Ta3MoC4 (Pmmm, orthorhombic)
functional: LDA
formation energy: -0.5 eV/atom

α-PbBiVO5, uniaxially strained by -1.5% along [001]
functional: r2SCAN
static dielectric constant: 22

VSe2 (R3m), at 1 GPa
functional: r²SCAN+D3(BJ)
lowest optical phonon at the zone centre (negative if imaginary): 132.1 cm⁻¹

SnZr3 (I4/mmm, tetragonal)
functional: MS-B86bl
density of states within about 0.2 eV of the Fermi level: 0.984 states/eV per atom
mean Fermi velocity: 3.278 10⁵ m/s

Mn2PtGe (P4/mmm, tetragonal), uniaxially strained by -3.6% along [100]
functional: PBEsol
density of states within about 0.2 eV of the Fermi level: 0.741 states/eV per atom
mean Fermi velocity: 2.726 10⁵ m/s
spin polarisation near the Fermi level: -9.53 %
largest spin moment on one atom: 2.609 μB
energy relative to the unstrained cell: 7.633 meV/atom
uniaxial stress, positive in tension: -5.118 GPa

Mg3PtAu2 (P4/mmm, tetragonal)
functional: HISS
calculated band gap: 0.0 eV

Re2CoGa (F-43m, cubic)
functional: r2SCAN
remark: without LO-TO splitting
highest zone-center phonon frequency: 214 cm-1

HfNbGe2 (R-3m)
functional: HSE06
volume: 19 Å³/atom

In2Ga5P3As4 (R3m, rhombohedral)
functional: SCAN+rVV10
mean electron effective mass: 0.06 m_e

Ca2Mg4PdPt3 (Amm2)
functional: r²SCAN+SOC
remark: doubtful: it includes the strain energy of another functional's geometry
energy of mixing from CaMg2Pt2 and CaMg2Pd2 in the I4/mmm structure: -0.758 meV/atom

Cu3AlS4 (I-42m, tetragonal)
functional: PET-MAD-S 1.6 (machine-learned potential)
lowest optical phonon at the zone centre (negative if imaginary): 94.49 cm⁻¹

Ti2VSi6 (C222, orthorhombic)
functional: PBEsol
elastic Debye temperature: 781.8 K